First-principles data

formula	case	theory	length of the new Si-H bond in the product [Å]
hydrogen-terminated silicon (111) with one Si-H bond per top-layer atom	etch step (*Si)SiF3 + HF(g) + H2O(g) → *SiH + H2O(g) + SiF4(g) (HF breaking the last Si-Si back bond, with H2O as the proton's relay), cell area 1.15 nm²	r2SCAN+rVV10	1.50